Calculated properties

Calculations on MgCd2ZnS4 (P3m1) with PET-OMat-S (machine-learned potential) yield a cell volume per atom of 23.9 Å³ per atom.